Calculated properties

When tricarbonyl(trimethylenemethane)ruthenium adsorbed on a full inhibitor layer of pivalic acid (bound by tBuCOOH → C5H9O2* + ½ H2; 3.4 per nm²) on pristine Cu(111) (supercell area 1.48 nm², p<sub>gas</sub> = 10 Pa) is calculated with transition-state theory on optB88-vdW//r²SCAN+rVV10 (remark: not checked against measurements; with estimated vibrations), the log10 of the equilibrium fractional coverage by the intact molecule at 250 °C, ignoring reactions is -8.7.
When the recoil ejection of H from the surface of Si(100)-(2×1):H with one H per dimer Si atom (PKA: outermost H with 1 H–Si bond to the surface, E<sub>PKA</sub> = 3.724 eV, direction: outward normal, cell: 1.18 nm², temperature: 0 K, one trajectory) is calculated with r²SCAN molecular dynamics, the E<sub>kin</sub>,⊥ of the H atom at 2.13 fs is 2.63 eV, the E<sub>kin</sub>,⊥ of the H atom at 4.9 fs is 1.23 eV, the E<sub>kin</sub>,⊥ of the H atom at 9.02 fs is 0.55 eV and the E<sub>kin</sub>,⊥ of the H atom at 14.83 fs is 0.28 eV.
When the gas-phase dissociative ionization e⁻ + ZrCl2(NEt2) → ZrCl(NEt2) + Cl⁺ + 2 e⁻ is calculated with r²SCAN-D4//ωB97X-D3(BJ) (remark: not checked against measurements; a ground state's spin is unsure), the 0 K thermochemical limit for the reaction is 18.41 eV.
We ran PBEsol with spin–orbit coupling + Landauer transport on the Σ35 (513)[11-2] symmetric tilt grain boundary in fcc Au (remark: the same calculation in r2SCAN missed its lab check) and found that its RA is 0.218 fΩ m², its average electron reflection coefficient is 16.2 % and its Landauer conductance divided by cross-sectional area is 0.7432 ×10¹⁵ S/m².
When the band of the rock of CH3 bonded to C (mixed with the wag of CH2 bonded to C and Si; C-C stretch of CH2 bonded to C and Si; the higher in wavenumber of 2 such; one mode per cell) at the reacting site after the step O-H* + Si(nPr)Cl3 → O-Si(nPr)Cl2* + HCl on OH-terminated α-cristobalite SiO<sub>2</sub>(101) with 4.9 single Si-OH groups per nm² (A<sub>cell</sub> = 1.6 nm²) is calculated with r²SCAN+rVV10 (remark: such values missed their lab check in r2SCAN+rVV10; the product may have lower forms), the harmonic vibrational wavenumber ν̃ is 1077 cm^-1.
When a F dopant on an O site in wurtzite BeO in No. 186 (defect charge of +1) is calculated with HSE, the on-site spring constant k<sub>min</sub> of fluorine in the most compliant direction is 8.2 eV/Å², the on-site IFC of F (intermediate axis) is 8.6 eV/Å² and the largest eigenvalue of the on-site force-constant matrix of F is 8.6 eV/Å².
When the reaction RhO(EtCp)* → Rh(EtCp)* + O* on Rh(211) is calculated with rev-vdW-DF2 (remark: this method puts whole depositions too far uphill; a bond is so stretched that an adsorbate may be little more than its pieces), the ΔE of reaction with adsorbates at infinite separation is -0.01 eV.
When an In atom (neighbours O at 2.09, 2.09, 2.13, 2.23 and 2.40 Å; nearest metal Zn at 3.02 Å; 5.68 Å from the defect) at an O vacancy (charge +1; the missing O was bonded to 1 Ga and 2 Zn; nearest metals Zn at 1.8 Å, Ga at 1.8 Å, Ga at 2.8 Å, Zn at 2.9 Å and Zn at 3.4 Å) in In-Ga-Zn oxide (amorphous, 1:3:6 metal atomic ratio) is calculated with LAK on r²SCAN geometries (remark: not checked against measurements; a learned potential made the glass; it may ionize in a larger cell; the isotropic part lacks core polarization; this form is never the stable one in HSE06), the a<sub>iso</sub>(¹¹⁵In) is 48.6 MHz, the ¹¹⁵In A-tensor principal value (smallest by absolute value) is 48.0 MHz, the principal value of A(¹¹⁵In) with the second-largest magnitude is 48.1 MHz and the ¹¹⁵In A-tensor principal value (largest by absolute value) is 49.6 MHz.
We ran RPBE//rev-vdW-DF2 on H2 adsorbed on Al-terminated RuAl(100) precovered with 1.9 tmm per nm² (1.07 nm² cell, tmm: trimethylenemethane) (remark: the same calculation in rev-vdW-DF2 missed its lab check on clean surfaces) and found that its adsorption energy (negative values indicate binding) is 0.02 eV and its change in adsorption energy relative to the clean surface (positive = weaker binding) is 0.01 eV.
When gaseous [ZnCl2]2 (name: zinc dichloride dimer) is calculated with B2GP-PLYP-D3(BJ)//ωB97X-D3(BJ), the vertical IP is 11.35 eV.
When a Zn atom (bonded to 4 O; 3.04 Å from the defect) at interstitial H (charge +1; as a hydroxyl; nearest metals In at 2.3 Å, Zn at 2.5 Å, In at 2.6 Å, Zn at 3.0 Å and In at 3.1 Å) in In-Ga-Zn oxide (amorphous, 2:1:3 metal atomic ratio) is calculated with r²SCAN (remark: such values missed their lab check; a learned potential made the glass; the sign means little, as η is near 1), the ⁶⁷Zn quadrupolar coupling constant C_Q is 22.1 MHz and the asymmetry parameter of the nuclear quadrupole interaction is 0.95.
We ran ωB97M-V//r²SCAN+rVV10 on NH precursor or reactant on a fluorinated α-Al<sub>2</sub>O<sub>3</sub>(0001) surface with 15.3 bridging fluorine atoms per nm² (coverage 0.73 per nm², reacted: NHF (with F from the surface, on Al)) (remark: not checked against measurements; other products may be lower) and found that its ΔE<sub>ads</sub>, reactive, from the gas phase (exothermic < 0) is -0.40 eV.
We ran ωB97X-D3(BJ) on gaseous SbF2Br (name: bromodifluoroantimony) and found that its harmonic normal-mode frequency no. 1 of 6 counted from the lowest is 143 cm^-1, its harmonic normal-mode frequency no. 2 of 6 counted from the lowest is 165 cm^-1, its harmonic normal-mode frequency no. 3 of 6 counted from the lowest is 219 cm^-1, its harmonic normal-mode frequency no. 4 of 6 counted from the lowest is 286 cm^-1, its harmonic normal-mode frequency no. 5 of 6 counted from the lowest is 637 cm^-1 and its harmonic normal-mode frequency no. 6 of 6 counted from the lowest is 654 cm^-1.
We ran ωB97X-D3(BJ) on gaseous SiHClBr2⁺ (doublet, cation of: dibromochlorosilane) and found that its zero-point energy correction is 0.353 eV, its minimum harmonic frequency ω<sub>min</sub> is 121 cm^-1 and its highest harmonic frequency ω<sub>max</sub> is 2377 cm^-1.
When an O atom (bonded to 2 In and 1 Ga; 3.98 Å from the defect) at an O vacancy (charge +2; the missing O was bonded to 1 In, 1 Ga and 1 Zn; nearest metals In at 2.4 Å, Zn at 2.5 Å, Ga at 3.0 Å, Ga at 3.4 Å and Zn at 3.8 Å) in amorphous InGaZnO4 of low density (4.75 g/cm³) is calculated with HSE06 on r²SCAN geometries (remark: such values missed their lab check; a learned potential made the glass; includes a lasting rearrangement of the glass), the ¹⁷O quadrupole coupling C_Q (eQV_zz/h) is 5.09 MHz.
We ran r²SCAN on B2 Ru1 Y1 in No. 62 (at the r2SCAN equilibrium geometry, lattice constants ordered b < a < c) and found that its G/A (ballistic) across (001) is 0.323 ×10¹⁵ S/m², its G/A (ballistic) across (100) is 0.353 ×10¹⁵ S/m², its G/A (ballistic) across (010) is 0.379 ×10¹⁵ S/m², its G/A (ballistic) across (110) is 0.353 ×10¹⁵ S/m², its G/A (ballistic) across (101) is 0.347 ×10¹⁵ S/m² and its G/A (ballistic) across (011) is 0.363 ×10¹⁵ S/m².
We ran HSE06 on r²SCAN+rVV10 geometries on a 5-layer stack of BN in Ab Ca Ac Cb Bc stacking (stacking listed bottom to top, anions in uppercase) (remark: not checked against measurements) and found that its computed energy band gap is 5.55 eV.
We ran r²SCAN+rVV10//rev-vdW-DF2 on H2O adsorbed on Si-terminated NiSi2(111) (remark: the same calculation in rev-vdW-DF2 missed its lab check) and found that its adsorption energy (negative values indicate binding) is -0.35 eV.
We ran ωB97M-V//ωB97X-D3(BJ) on gaseous Ni(CO)(PMe3) (name: carbonyl(trimethylphosphine)nickel) and found that its weight of Ni-centered 3d orbitals in the vertical-ionization hole orbital is 72 %, its weight of Ni-centered 4s orbitals in the vertical-ionization hole orbital is 25 % and its root-mean-square radius of the orbital emptied on vertical ionisation is 1.1 Å.
When an O atom (bonded to 2 In and 2 Zn at 2.01 to 2.15 Å) in In-Ga-Zn oxide (amorphous, 5:1:3 metal atomic ratio) (pristine, quenched model 3) is calculated with r²SCAN with semicore states (remark: such values missed their lab check; a learned potential made the glass), the ¹⁷O quadrupole coupling C_Q (eQV_zz/h) is -2.27 MHz.
We ran B2GP-PLYP-D3(BJ)//ωB97X-D3(BJ) on gaseous Ni(PF3)3 (name: tris(trifluorophosphine)nickel) (remark: not checked against measurements) and found that its vertical electron affinity is 1.42 eV, its EA (adiabatic) is 1.84 eV and its anion vertical electron detachment energy (VEDE) is 2.33 eV.
When the aqueous conversion of [La(H2O)9]³⁺ (tricapped trigonal prismatic, singlet) to [La(H2O)8]³⁺ (square antiprismatic, singlet) (any H2O consumed or released counted as liquid water) is calculated with LC-ωPBE-D3(BJ)/SMD//B3LYP-D4 with no outer waters (remark: not checked against measurements), the ΔG°(25 °C) is 1.9 kJ mol⁻¹.
When H-decorated In_Si near the (001) Si–SiO<sub>2</sub> interface (at a depth of 3.6 Å in the Si from interface 1) is calculated with HISS (remark: one site in one model; not checked against measurements), the energy change on passivation, with atoms exchanged with H<sub>2</sub> molecules and the Fermi level at the centre of the silicon band gap (negative if energy is released) is 0.09 eV.
We ran rev-vdW-DF2 on the reaction AlH(CH3)2Br* + TaBr4* → Ta(CH3)Br4* + AlH(CH3)Br* on Al-terminated Al3Ta(110) (remark: this method puts whole depositions too far uphill) and found that its ΔE of reaction with adsorbates at infinite separation is 0.57 eV.